{"compound": "diyttrium tricarbide", "space_group": "I-43d", "system": "uniaxial strain ∥ [110]: -2%", "method": "r²SCAN", "volume [Å³/atom]": 14.0}
{"compound": "Hf3Ge2", "space_group": "P4/mbm", "system": "2.5 GPa", "method": "PBEsol", "density of states within about 0.2 eV of the Fermi level [states/eV per atom]": 0.681}